First-principles data

With SOGGA, we obtain for Na2AgP (Cmcm, #63) a calculated largest gap near E_F of 0.623 eV and a calculated HOMO-LUMO energy gap ΔE_HL of 0.623 eV.

Calculations on Sn3Ge2S5Se5 (P1) with r²SCAN+rVV10 yield a calculated largest gap near E_F of 0.541 eV and a calculated HOMO-LUMO energy gap ΔE_HL of 0.541 eV.

Calculations on Zr4TaS10 (C2/m, #12) with rVV10 (remark: without LO-TO splitting) yield a top zone-centre optical mode of 335 cm⁻¹.

With TM, we obtain for Sr3Sn5 (Cmcm, #63) an electronic density of states near the Fermi level (within about 0.4 eV) of 0.410 states/eV per atom.

With HSE06, we obtain for Mg5PbGe6O18 (P1, #1) (intermediate defect pair) (remark: doubtful: the reference from which the result counts may be unsound) a pair binding energy (negative = bound) of -1.376 eV.

With HSE06, we obtain for Ge on the Al site in YAu2Al3 (P6/mmm, #191) (1-in-18 replacement) an electronic density of states near the Fermi level (within about 0.4 eV) of 0.257 states/eV per atom.

Calculations on Ti4SiC2Sb (P-6m2, #187) with SevenNet-0 (machine-learned potential) yield a lowest zone-centre optic mode frequency (negative when imaginary) of 74.54 cm⁻¹.

Calculations on the (100) surface of Rh2Pt (I4/mmm) (9.5 Å film) with HSE06 yield a work function φ of 4.88 eV.

With PBEsol, we obtain for Mg2MoWSe8 (P2) a V/N of 23.0 Å^3/atom.

Calculations on a neutral Ge vacancy (next to 4 Cu and 4 Ta) in TaCuGe2 (P4/nmm, #129) (32-atom supercell, referenced to the pure elements) with SG4 (remark: doubtful: it includes the strain energy of another functional's geometry) yield a defect formation enthalpy ΔH_f of 2.17 eV.

Calculations on Mg2Cd2S3Te (P3m1, #156) with PET-OMat-S (machine-learned potential) yield an elastic constant C44 of 15.26 GPa, a Poisson's ratio (Voigt–Reuss–Hill average) of 0.349, a polycrystalline longitudinal elastic wave velocity v_l of 4.190 km/s, a transverse sound velocity v_t of the polycrystalline aggregate of 2.018 km/s and a θ_D from elastic constants of 225.3 K.

With r2SCAN, we obtain for a film with its surfaces parallel to the (010) planes of W4B3 (t ≈ 8 Å, outermost W atoms replaced with Mo) a work function φ of 4.45 eV.

Calculations on Ti2RuAu (P4/mmm, #123) with HSE12s+SOC yield a calculated E_g of 0.00 eV.

With PBEsol, we obtain for Ni2AuCuSn4 (P-3m1, #164) a ΔE_f of -0.24 eV/atom.

Calculations on S on the O site (site 1 of 2) in Mn2InTaO6 (R3, #146) (1-in-24 replacement) with HSE06 yield a calculated largest gap near E_F of 2.937 eV, a calculated HOMO-LUMO energy gap ΔE_HL of 2.937 eV, a total magnetic moment per cell of 0.000 μB and a maximum spin magnetic moment on a single atom of 4.378 μB.

Calculations on RbKMg6Cd2P6 (Fmm2, #42) with PBEsol (remark: doubtful) yield a reciprocal of the direction-averaged inverse hole effective mass of 0.785 m_0.